Q: What does r2SCAN on r2SCAN+rVV10 geometries give for a surface Pd atom (bonded to 9 Pd, and to F of the adsorbate; level with the adsorbate-free surface's top heavy atom; one of 6 alike) beside reacted XeF2 (split into Xe (on Pd) and 2 × F (on Pd)) on bare Pd(111) (coverage 0.95 per nm²) (remark: other products may be lower)?
A: The Pd Bader charge (ground state) is 0.15 e, the q$_{Bader}$(Pd) with the core hole (hole charge included) is 0.30 e and the spread of the Pd 3d5/2 initial-state shifts across like atoms (highest minus lowest) is 0.13 eV.

Q: What does r²SCAN give for vacancy-mediated migration of Pd in NbSi$_{2}$ (P6$_{2}$22) (substitutional on the Si site, paired with V_Si)?
A: The Bader charge on Pd at the saddle point is -0.87 e, the magnetic moment of Pd at the transition state is 0 μB, the relaxation volume at the saddle point is 5.9 Å³, the minimum Pd-Si distance at the transition state is 2.44 Å and the minimum Pd-Nb distance at the transition state is 2.69 Å.

Task: estimate the r²SCAN result for an added Pd atom in TaC (Fm-3m) (having taken the site of one C, which it pushed off).
Answer: Pd Bader charge -0.95 e, local magnetic moment on Pd 0 μB, relaxation volume 22.1 Å³, closest Pd-C contact 2.04 Å and closest Pd-Ta contact 2.47 Å